Calculated properties

crystal	symmetry	system	method	mean lattice thermal conductivity at 300 K by the Boltzmann equation in a learned potential [W/(m K)]	lattice thermal conductivity in its best direction at 300 K by the Boltzmann equation in a learned potential [W/(m K)]	lattice thermal conductivity in its worst direction at 300 K by the Boltzmann equation in a learned potential [W/(m K)]	ratio of the best direction's lattice thermal conductivity to the worst's at 300 K by the Boltzmann equation in a learned potential	mean lattice thermal conductivity with one isotope of each element at 300 K by the Boltzmann equation in a learned potential [W/(m K)]	mean width of the phonons, as a share of their frequency, at 300 K by the Boltzmann equation in a learned potential [%]
PdSiTe	P213	temperature: 300, grain: 50	Boltzmann equation in PET-MAD (on a structure that the potential relaxed and DFT didn't)	15.50	15.50	15.5	1.00	16.30	0.4